crystal  space group  case  functional  remark  result
HF2⁻-mediated cleavage of the Ge-O bond of Ge(OH)3-OH in water  -  3 further explicit waters, etchant at 1 mol/L, associative path  ωB97M-V/SMD//B3LYP-D4  this method missed its lab check; the change with temperature is unreliable  ΔG‡ at 80 °C (maximum rise in G from the reactants or any prior minimum) 36.7 kJ mol⁻¹; log10 k (Eyring, per bond, k in s⁻¹, 80 °C, 1 M etchant) 7.4
SiI2OC(CH3)(CHC(CH3)(O)) adsorbed on Si-terminated NiSi2(111)  -  -  optB88-vdW//rev-vdW-DF2  the same calculation in rev-vdW-DF2 missed its lab check  formation energy, gas references CH4, H2O, SiH4, HI and H2 0.86 eV
clean α-Al2O3(0001) surface  -  ordered monolayer of the phosphonic acid C12H11O3P (R-PO(OH)2 → RPO3H* + H*, R = biphenyl-4-yl, H* on a surface anion), 5.11 molecules per nm², 2 per cell  optB88-vdW on rev-vdW-DF2 geometries  this kind of calculation missed its lab check; such changes were mostly too negative; protons moved, so the layer isn't quite the equation's product; includes a rearrangement of the surface  surface-dipole contribution to the work function change on coating (vacuum-level step, no band bending) -0.25 eV
a-SiO2 with an OH site density of 4.1 sites/nm²  -  bis(acetylacetonato)dicarbonylruthenium adsorbed on a full inhibitor layer of acetic acid (bound by AcOH + OH* → C2H3O2* + H2O; 3.4 per nm²), 1.45 nm² cell, gas at 10 Pa  transition-state theory on r2SCAN+rVV10  not checked against measurements; crowded by its periodic images; one patch of a glass that a learned potential made; the slab has a lower form; with estimated vibrations  log10 of the equilibrium fractional coverage of the molecular (non-dissociated) precursor state at 250 °C, ignoring its reactions -5.5
gas-phase bond fission of RuCl2Br2 yielding RuClBr2 + Cl  -  -  PBE0-D3(BJ)//ωB97X-D3(BJ)  not checked against measurements  0 K bond dissociation energy 2.48 eV
zinc blende Zn0.67Mg0.33O with Ga on 12.5% of the cation sites and compensating vacancies on 6.25% of the cation sites  -  stress-free, one quasi-random Zn23Mg16Ga6O48 cell  r2SCAN+rVV10  not checked against measurements  energy relative to the wurtzite-type (B4) structure 44.1 meV per formula unit
wurtzite-type GaN with lithium substituted on 8.33% and tantalum on 8.33% of the cation sites  -  stress-free, one quasi-random Ga40Li4Ta4N48 cell, single domain  HSE06  the same calculation in r2SCAN+rVV10 missed its lab check  piezoelectric strain coefficient d33 3.8 pm/V; piezoelectric strain coefficient d31 -1.7 pm/V; piezoelectric strain coefficient d15 -2.4 pm/V; effective piezoelectric coefficient d33,f of a clamped film along c 2.70 pm/V
the aqueous equilibrium [Ni(H2O)6]²⁺ + C4H13N3 ⇌ [Ni(C4H13N3)(H2O)3]²⁺ + 3 H2O  -  ligand, in any protonation state: diethylenetriamine  PBE0-D3(BJ)/SMD//B3LYP-D4 with 12 explicit outer waters  the same calculation in ωB97M-V/SMD missed its lab check; the method's mean absolute error on like measurements is 2.2 log units  log10 of the stability constant at 25 °C 17.1
amorphous InGaZnO4 with a low mass density of 5.53 g cm⁻³  -  O atom (bonded to 1 In, 1 Ga and 1 Zn; 2.42 Å from the defect) at an O vacancy holding two H (charge 0; as two H on metals; the missing O was bonded to 1 In and 2 Ga; nearest metals Ga at 1.6 Å, In at 2.2 Å, Ga at 2.5 Å, Zn at 2.9 Å and Ga at 3.6 Å)  r²SCAN  such values missed their lab check; a learned potential made the glass  electric quadrupole coupling constant C_Q of the O-17 nucleus 5.25 MHz; EFG tensor asymmetry 0.71
clean (-111)-oriented monoclinic HfO2 surface  -  surface O atom (bonded to 2 Hf, and to Cl of the adsorbate; 0.1 Å above the adsorbate-free surface's top heavy atom) beside reacted Cl2 (split into Cl (on O) and Cl (on Hf)), coverage 0.76 per nm²  r2SCAN+rVV10  other products may be lower  shortest O–Hf bond 2.24 angstrom; largest bond length d(O–Hf) 2.25 angstrom; oxygen–chlorine bond distance to the adsorbate 1.68 angstrom
amorphous 1:3:2 indium-gallium-zinc oxide  -  Zn atom (bonded to 4 O; 3.26 Å from the defect) at an O vacancy holding two H (charge 0; as two H on metals; the missing O was bonded to 2 In and 1 Ga; nearest metals In at 1.8 Å, Ga at 1.8 Å, In at 2.3 Å, Ga at 3.1 Å and Ga at 3.2 Å)  LAK on r2SCAN geometries  such values missed their lab check; a learned potential made the glass  C_Q(⁶⁷Zn) 24.4 MHz
NH_Se in free-standing monolayer 1T-PtSe2  -  -  r2SCAN+rVV10  -  stable defect charge q (EF = midgap) 0.00 e
e + Fe(CO)(NO) → CO + Fe(NO)+ + 2e (dissociative ionization, gas phase)  -  -  B2GP-PLYP-D3(BJ)//ωB97X-D3(BJ)  not checked against measurements  thermodynamic threshold energy at 0 K 8.46 eV
bare Cu(111)  -  ordered monolayer of the thiol C11H25NS (R-SH → RS* + ½ H2, R = 11-aminoundecyl), 3.64 molecules per nm², 1 per cell  rev-vdW-DF2  this kind of calculation missed its lab check; without the metal adatoms that real thiolates bind  molecular layer thickness, taken as the vertical distance from the uncoated surface's top atom to the layer's top atom, H not counted 11.1 angstrom
CH3F adsorbed on bare Mo(110)  -  coverage 0.89 per nm², intact  RPBE  the same calculation in r2SCAN+rVV10 missed its lab check  adsorption energy (negative if bound) -0.03 eV
ferroelectric orthorhombic ZrO2  -  lithium-on-zirconium substitution  r²SCAN  -  minimum Li–O interatomic distance in charge state +1 1.94 angstrom; displacement of Li from the lattice site in charge state +1 0.52 angstrom; minimum Li–O interatomic distance in charge state 0 1.88 angstrom; displacement of Li from the lattice site in charge state 0 0.49 angstrom
zinc-blende AlAs  F-43m  C on Al's site, charge -1  HSE06  from a small supercell, whose images affect the defect strongly; the force constants are rough  isotropic on-site force constant of C 8.9 eV/Å²
aqueous cleavage of the Ge-Ge bond of GeH3-GeH3 (a cluster model of germanium) by HF  -  3 further explicit waters, etchant at 1 mol/L, direct path with no adduct  ωB97M-V/SMD//B3LYP-D4  this method missed its lab check; the change with temperature is unreliable; ωB97M-V's barriers for Ge and SiGe are far above those from measured etch rates  ΔG‡ at 80 °C (maximum rise in G from the reactants or any prior minimum) 164.2 kJ mol⁻¹; log10 k (Eyring, per bond, k in s⁻¹, 80 °C, 1 M etchant) -11.4
Ta(CH3O)2N* dissociation into Ta(CH3O)2* and N* on the N-terminated ε-TaN(10-11) surface  -  -  RPBE//rev-vdW-DF2  -  activation barrier relative to the adsorbed reactant 1.36 eV
P63mc phase of ZnO incorporating 2.6×10²¹ Cd atoms per cm³ in place of 6.25% of its Zn atoms  -  periodic array of neutral dopants, at the undoped r2SCAN lattice, no spin-orbit coupling  LAK on r2SCAN geometries  not checked against measurements  number of free charge carriers in the host bands per impurity atom 0.00
diamond cubic Si  Fd-3m  Cu on Si's site, charge -1, atom: Si with 1 Cu at 2.27 Å and 3 Si at 2.32 to 2.37 Å, 2.3 Å from the defect  PBEsol ΔSCF on r2SCAN geometries  such values missed their lab check; the ground state's spin is unsure; one k-point can split like atoms by about 0.3 eV; the frozen core may make Si's shifts 10 to 20% too large  Si 2p binding energy shift with respect to the pristine bulk -0.91 eV
F on O's site in amorphous In-Ga-Zn oxide (In:Ga:Zn = 3:1:2)  -  charge -1, as a fluoride ion, with two electrons trapped near it, with F bonded to Zn at 2.06 Å, In at 2.23 Å, Zn at 2.47 Å, In at 2.53 Å  r²SCAN  a learned potential made the glass; in a larger cell the conduction band may take its electrons  highest harmonic wavenumber of the defect with the host atoms frozen 308 cm-1; AIM charge q(F) of that atom -0.82 e
cyclo[CH(SiI)CHCHCHCH]* decomposition to adsorbed cyclopentadienyl and SiI* over Si-terminated tetragonal MoSi2(112)  -  -  harmonic transition-state theory on RPBE//rev-vdW-DF2  -  log10(k1/s⁻¹), forward step, T = 200 °C 3.8; log10(k1/s⁻¹), forward step, T = 300 °C 5.4; log10(k1/s⁻¹), forward step, T = 400 °C 6.6
amorphous In2O3  -  O atom (bonded to 4 In; 3.12 Å from the defect) at an O vacancy (charge 0; the missing O was bonded to 4 In; nearest metals In at 2.0 Å, In at 2.0 Å, In at 2.4 Å, In at 2.7 Å and In at 4.0 Å)  r²SCAN  not checked against measurements; a learned potential made the glass; it may ionize in a larger cell; with the core hole its sign may differ  initial-state O 1s core-level shift (CLS) from the mean O binding energy in the defect-free film 0.18 eV; O 1s BE shift (initial state only, same atom, defective minus pristine) -0.14 eV
the reaction CH3* + O* → CH2* + OH* on Rh(111)  -  -  harmonic transition-state theory on RPBE//rev-vdW-DF2  -  log10(kf/s⁻¹) at 200 °C, per site at unit coverages -0.3; log10(kf/s⁻¹) at 300 °C, per site at unit coverages 2.1; log10(kf/s⁻¹) at 400 °C, per site at unit coverages 3.7; log10 of the site-normalized backward rate constant in s⁻¹ at unit coverages, 300 °C 3.1
dissociative ionization of gas-phase TaHF by electron impact to give TaF⁺ + H + 2e⁻  -  -  B2GP-PLYP-D3(BJ)//ωB97X-D3(BJ)  not checked against measurements; a ground state's spin is unsure  thermodynamic threshold energy at 0 K 10.32 eV
acid hydrolysis of the Ta–O bond in the Ta2O5 cluster model TaO(OH)2-OTaO(OH)2 by aqueous H3O⁺  -  1 further explicit water, etchant at 1 mol/L, hydrolysis  ωB97M-V/C-PCM//B3LYP-D4  this method missed its lab check; the change with temperature is unreliable; rough, as its top isn't a saddle; the metal has fewer neighbors than in many solids, so may react far more easily than its film; the metal may hold too few waters; with so few waters the separated reactants lie too high, so the etchant seems too reactive; ωB97M-V's barriers on metals are below measured ones; forms with a further bridge, which can be much lower, were left out  log10 k (Eyring, per bond, k in s⁻¹, 80 °C, 1 M etchant) -5.0; log10 k (Eyring, per bond, k in s⁻¹, 160 °C, 1 M etchant) -1.9
splitting of Ge(OH)2F-OSiH3 (model cluster for the oxide of SiGe) at its Ge–O bond by HF together with H3O⁺ in aqueous medium  -  3 further explicit waters, etchant at 1 mol/L, its parts already together, associative path  ωB97M-V/C-PCM//B3LYP-D4  this method missed its lab check  ΔG(INT4) vs. separated reactants (adduct, 25 °C) 4.0 kJ mol⁻¹; free energy of intermediate 5 (adduct) at 25 °C with respect to the separated reactants 14.7 kJ mol⁻¹; Gibbs energy ΔG of transition state 6 (germanium–oxygen bond cleavage) at 25 °C referenced to the reactants at infinite separation 39.5 kJ mol⁻¹; free energy of the product complex with respect to the isolated reactants at 25 °C 21.8 kJ mol⁻¹
surface reaction CH2C(CH2)CH2O(ads) → tmm(ads) + O(ads) on Ru(0001)  -  tmm: trimethylenemethane  harmonic transition-state theory on optB88-vdW//rev-vdW-DF2  the same calculation in rev-vdW-DF2 missed its lab check on barriers  log10(k1/s⁻¹), forward step, T = 200 °C 6.8; log10(k1/s⁻¹), forward step, T = 300 °C 8.0; log10(k1/s⁻¹), forward step, T = 400 °C 8.8; log10 of the site-normalized backward rate constant in s⁻¹ at unit coverages, 300 °C -3.5
OH-terminated amorphous WO3 (4.1 groups/nm², a model for natively oxidized W) compared to OH-terminated amorphous HfO2 (6.7 groups/nm²)  -  initial uptake of MoO2Cl2 after the inhibitor butanethiol (100 Pa; a layer with a one-molecule gap in each cell wherever it stays), precursor at 10 Pa  transition-state theory on HSE06-D3(BJ)//r2SCAN+rVV10 (no better than guessing on published processes)  r2SCAN+rVV10 missed its lab check on sticking probabilities; first steps on ideal surfaces, not a film's selectivity; one patch of a glass that a learned potential made; the limits are for a further step that takes 1 s or no time; this approach missed its lab check on selectivity; uptake on oxidised W is rough  lower bound on log₁₀(r_W,ox/r_HfO2) for oxidized W at 250 °C -1.9; lower bound on log₁₀(r_W,ox/r_HfO2) for oxidized W at 400 °C -2.5; log10(rox-W/r_HfO2) upper bound (250 °C) -0.1; log10(rox-W/r_HfO2) upper bound (400 °C) -0.6
Li-substituted wurtzite ZnO, 8.33% on cation sites, with 4.17% of O sites vacant to compensate  -  stress-free, one quasi-random Zn44Li4O46 cell, single domain  PBEsol  the same calculation in r2SCAN+rVV10 missed its lab check  piezoelectric strain coefficient d33 13.1 pm/V; piezoelectric strain coefficient d31 -6.4 pm/V; piezoelectric strain coefficient d15 -14.3 pm/V; effective piezoelectric coefficient d33,f of a clamped film along c 6.71 pm/V
Cu2O(100) with 5.6 bridging OH per nm² (a model of copper's native oxide)  -  bis(ethylcyclopentadienyl)ruthenium adsorbed on a full inhibitor layer of aniline (bound by aniline + OH* → C6H6N* + H2O; 4.2 per nm²), less one molecule per cell,, 1.43 nm² cell  rev-vdW-DF2//r2SCAN+rVV10  not checked against measurements  molecular ΔE_ads (negative for binding) -0.69 eV